Crystal, Symmetry, Case, Theory, Remark, Resonant phonon-scattering frequency [THz]
wurtzite AlN, P63mc, "Sn on Al's site, charge +1", PBEsol (partly with r²SCAN force constants) + T-matrix, not checked against measurements; the defect's scattering is probably a little low; a weak resonance can come from the cell's size, 3.9